First-principles data

KRuO3 (space group R-3) was studied in MACE-MPA-0 (machine-learned potential), where its elastic stiffness constant C44 equals 17.22 GPa, its ν_VRH equals 0.332, its polycrystalline longitudinal elastic wave velocity vl equals 4.710 km s⁻¹, its polycrystalline transverse sound velocity equals 2.361 km s⁻¹ and its θD from elastic constants equals 316.6 K.
Within MACE-MPA-0 (machine-learned potential), Cd1 Mg3 Se2 Te2 (space group No. 160) is found to have an elastic stiffness constant C44 of 12.47 GPa, a ν_VRH of 0.339, a polycrystalline longitudinal elastic wave velocity vl of 3.865 km s⁻¹, a polycrystalline transverse sound velocity of 1.909 km s⁻¹ and a θD from elastic constants of 202.2 K.
Within SevenNet-0 (machine-learned potential), Ru9Pt intermetallic (space group No. 187) is found to have an elastic stiffness constant C44 of 34.93 GPa, a ν_VRH of 0.441, a polycrystalline longitudinal elastic wave velocity vl of 5.073 km s⁻¹, a polycrystalline transverse sound velocity of 1.646 km s⁻¹ and a θD from elastic constants of 230.1 K.
Within PET-OMat-S (machine-learned potential), NiCu6In intermetallic (space group No. 187) is found to have an elastic stiffness constant C44 of 37.11 GPa, a ν_VRH of 0.371, a polycrystalline longitudinal elastic wave velocity vl of 4.584 km s⁻¹, a polycrystalline transverse sound velocity of 2.076 km s⁻¹ and a θD from elastic constants of 297.3 K.
tin monotelluride (space group No. 194) was studied in PET-MAD-S 1.6 (machine-learned potential), where its elastic stiffness constant C44 equals 33.85 GPa, its ν_VRH equals 0.283, its polycrystalline longitudinal elastic wave velocity vl equals 3.193 km s⁻¹, its polycrystalline transverse sound velocity equals 1.756 km s⁻¹ and its θD from elastic constants equals 181.6 K. As measured, SnTe (Fm-3m) has a Poisson's ratio of 0.3 (ultrasonic pulse echo), a longitudinal speed of sound of 3.23 km/s (298 K) and a transverse speed of sound of 1838 m/s. As measured, SnTe (NaCl structure, Fm-3m) has a Debye temperature of 170.5 K (from elastic constants, from room-temperature elastic constants).
CsAlS2 (space group R-3m) was studied in MACE-MPA-0 (machine-learned potential), where its elastic stiffness constant C44 equals 29.15 GPa, its ν_VRH equals 0.268, its polycrystalline longitudinal elastic wave velocity vl equals 4.679 km s⁻¹, its polycrystalline transverse sound velocity equals 2.635 km s⁻¹ and its θD from elastic constants equals 304.3 K.
Zr2IrGa3 intermetallic (space group No. 166) was studied in PET-OMat-S (machine-learned potential), where its elastic stiffness constant C44 equals 80.87 GPa, its ν_VRH equals 0.279, its polycrystalline longitudinal elastic wave velocity vl equals 4.959 km s⁻¹, its polycrystalline transverse sound velocity equals 2.745 km s⁻¹ and its θD from elastic constants equals 353.2 K.
CuCo2Ni intermetallic (space group No. 119) was studied in EAM (force field), where its elastic stiffness constant C44 equals 105.7 GPa, its ν_VRH equals 0.319, its polycrystalline longitudinal elastic wave velocity vl equals 5.391 km s⁻¹, its polycrystalline transverse sound velocity equals 2.781 km s⁻¹ and its θD from elastic constants equals 413.9 K.
C2 Se1 Ti4 Zr1 (space group No. 187) was studied in PET-MAD-S 1.6 (machine-learned potential), where its elastic stiffness constant C44 equals 37.53 GPa, its ν_VRH equals 0.328, its polycrystalline longitudinal elastic wave velocity vl equals 5.964 km s⁻¹, its polycrystalline transverse sound velocity equals 3.019 km s⁻¹ and its θD from elastic constants equals 411.5 K.
Within DFT-PBEsol, the nickel gold carbide Ni3AuC (space group No. 221) is found to have an elastic stiffness constant C44 of 46.08 GPa, a largest local spin magnetic moment μ_spin of 0.166 μB, a ν_VRH of 0.374, a polycrystalline longitudinal elastic wave velocity vl of 5.213 km s⁻¹, a polycrystalline transverse sound velocity of 2.337 km s⁻¹ and a θD from elastic constants of 354.1 K.
Ca1 P1 Pd2 Si1 (space group No. 107) was studied in PET-OMat-S (machine-learned potential), where its elastic stiffness constant C44 equals 45.87 GPa, its ν_VRH equals 0.337, its polycrystalline longitudinal elastic wave velocity vl equals 5.157 km s⁻¹, its polycrystalline transverse sound velocity equals 2.560 km s⁻¹ and its θD from elastic constants equals 330.8 K.
Within PET-OMat-S (machine-learned potential), Re5Ni intermetallic (space group No. 123) is found to have an elastic stiffness constant C44 of 184.1 GPa, a ν_VRH of 0.301, a polycrystalline longitudinal elastic wave velocity vl of 5.097 km s⁻¹, a polycrystalline transverse sound velocity of 2.720 km s⁻¹ and a θD from elastic constants of 371.9 K.